Calculated properties

Compound	Method	Remark	Result
yttrium aluminum hafnium oxynitride glass (Y$_{0.38}$Al$_{0.34}$Hf$_{0.28}$O$_{0.753}$N$_{0.591}$)	r²SCAN+rVV10	a learned potential made the glass	material density 6.077 g/cc; elastic modulus (E) 140 GPa; average coordination number of the cations 5.29; average bond distance 2.141 Å; formation energy per atom -2.68 eV atom⁻¹
amorphous Ti38Zr30Nb19Si13 oxide	r²SCAN+rVV10	a learned potential made the glass	material density 4.359 g/cc; elastic modulus (E) 102 GPa; average coordination number of the cations 5.74; average bond distance 1.986 Å; formation energy per atom -3.25 eV atom⁻¹
amorphous Hf66Sc34 oxide	r²SCAN+rVV10	a learned potential made the glass	material density 7.703 g/cc; elastic modulus (E) 132 GPa; average coordination number of the cations 6.13; average bond distance 2.101 Å; formation energy per atom -3.75 eV atom⁻¹
amorphous Fe67Co17P11W5	DFT-r2SCAN	a learned potential made the glass	material density 8.357 g/cc; average coordination number Z 12.5; average bond distance 2.572 Å; formation energy per atom 0.0135 eV atom⁻¹
cobalt-iron-chromium-niobium glass (40 at.% Co, 40 at.% Fe, 10 at.% Cr and 10 at.% Nb)	DFT-r2SCAN	a learned potential made the glass	material density 8.149 g/cc; average coordination number Z 12.7; average bond distance 2.612 Å; formation energy per atom 0.145 eV atom⁻¹
In$_{0.77}$Mg$_{0.16}$Al$_{0.07}$O$_x$ glass	r²SCAN+rVV10	a learned potential made the glass	material density 6.205 g/cc; elastic modulus (E) 114 GPa; average coordination number of the cations 5.38; average bond distance 2.118 Å; formation energy per atom -2.02 eV atom⁻¹
HfZrSiO$_x$ glass (Hf:Zr:Si = 60:28:12)	r²SCAN+rVV10	a learned potential made the glass	material density 7.627 g/cc; elastic modulus (E) 143 GPa; average coordination number of the cations 6.18; average bond distance 2.077 Å; formation energy per atom -3.61 eV atom⁻¹
zirconium lutetium yttrium aluminum oxynitride glass (Zr$_{0.64}$Lu$_{0.18}$Y$_{0.11}$Al$_{0.07}$O$_{1.067}$N$_{0.502}$)	r²SCAN+rVV10	a learned potential made the glass	material density 6.098 g/cc; elastic modulus (E) 130 GPa; average coordination number of the cations 5.90; average bond distance 2.178 Å; formation energy per atom -2.98 eV atom⁻¹
Co$_{0.67}$P$_{0.18}$Ti$_{0.1}$B$_{0.05}$ glass	DFT-r2SCAN	a learned potential made the glass	material density 7.559 g/cc; average bond distance 2.491 Å; formation energy per atom -0.234 eV atom⁻¹
amorphous Bi50Zr50 oxide	r²SCAN+rVV10	a learned potential made the glass	material density 7.078 g/cc; elastic modulus (E) 79.4 GPa; average coordination number of the cations 5.80; average bond distance 2.197 Å; formation energy per atom -2.57 eV atom⁻¹
aluminum silicon calcium oxynitride glass (Al$_{0.46}$Si$_{0.42}$Ca$_{0.12}$O$_{1.262}$N$_{0.259}$)	r²SCAN+rVV10	a learned potential made the glass	material density 2.859 g/cc; elastic modulus (E) 125 GPa; average coordination number of the cations 4.40; average bond distance 1.857 Å; formation energy per atom -2.78 eV atom⁻¹
Te$_{0.39}$Si$_{0.3}$Se$_{0.16}$Ge$_{0.15}$ glass	r²SCAN+rVV10	a learned potential made the glass	material density 4.315 g/cc; elastic modulus (E) 24.0 GPa; average coordination number Z 2.89; average bond distance 2.494 Å; formation energy per atom -0.0444 eV atom⁻¹
Se$_{0.286}$S$_{0.274}$Ge$_{0.15}$Si$_{0.15}$Sb$_{0.14}$ glass	a learned potential	-	mass density ρ$_m$ 3.606 g/cc; number density n 34.20 atoms/nm³; MCN 2.768
amorphous Al54Mg24Si17B5 oxide	r²SCAN+rVV10	a learned potential made the glass	material density 2.924 g/cc; elastic modulus (E) 125 GPa; average coordination number of the cations 4.47; average bond distance 1.823 Å; formation energy per atom -3.09 eV atom⁻¹
Hf$_{0.52}$Zr$_{0.33}$Y$_{0.15}$O$_{1.93}$ glass	r²SCAN+rVV10	a learned potential made the glass	material density 7.438 g/cc; elastic modulus (E) 135 GPa; average coordination number of the cations 6.39; average bond distance 2.150 Å; formation energy per atom -3.72 eV atom⁻¹
aluminum silicon oxynitride glass (Al$_{0.56}$Si$_{0.44}$O$_{1.067}$N$_{0.436}$)	r²SCAN+rVV10	a learned potential made the glass	material density 2.952 g/cc; elastic modulus (E) 159 GPa; average coordination number of the cations 4.18; average bond distance 1.764 Å; formation energy per atom -2.48 eV atom⁻¹
amorphous Ni66P17Pd17	DFT-r2SCAN	a learned potential made the glass	material density 8.904 g/cc; average coordination number Z 11.8; average bond distance 2.512 Å; formation energy per atom -0.194 eV atom⁻¹
Se$_{0.57}$Si$_{0.31}$As$_{0.12}$ glass	r²SCAN+rVV10	a learned potential made the glass	material density 3.451 g/cc; elastic modulus (E) 17.1 GPa; average coordination number Z 2.75; average bond distance 2.323 Å; formation energy per atom -0.302 eV atom⁻¹
germanium-tellurium glass (20 at.% Ge and 80 at.% Te)	a learned potential	-	mass density ρ$_m$ 5.382 g/cc; number density n 27.79 atoms/nm³; MCN 2.595
silicon calcium oxynitride glass (Si$_{0.57}$Ca$_{0.43}$O$_{0.569}$N$_{0.668}$)	r²SCAN+rVV10	a learned potential made the glass	material density 2.931 g/cc; elastic modulus (E) 114 GPa; average coordination number of the cations 4.89; average bond distance 2.105 Å; formation energy per atom -2.15 eV atom⁻¹
Si$_{0.77}$Al$_{0.23}$O$_x$ glass	r²SCAN+rVV10	a learned potential made the glass	material density 2.350 g/cc; elastic modulus (E) 74.2 GPa; average coordination number of the cations 4.01; average bond distance 1.648 Å; formation energy per atom -2.98 eV atom⁻¹
zinc tin oxide glass (Sn/(Zn+Sn) = 0.46)	r²SCAN+rVV10	a learned potential made the glass	material density 6.243 g/cc; elastic modulus (E) 115 GPa; average coordination number of the cations 5.16; average bond distance 2.045 Å; formation energy per atom -1.67 eV atom⁻¹
amorphous In85Mg15 oxide	r²SCAN+rVV10	a learned potential made the glass	material density 6.418 g/cc; elastic modulus (E) 110 GPa; average coordination number of the cations 5.40; average bond distance 2.138 Å; formation energy per atom -1.91 eV atom⁻¹
amorphous Sb32Te55Se13	r²SCAN+rVV10	a learned potential made the glass	material density 5.723 g/cc; elastic modulus (E) 21.4 GPa; average coordination number Z 2.54; average bond distance 2.836 Å; formation energy per atom -0.0205 eV atom⁻¹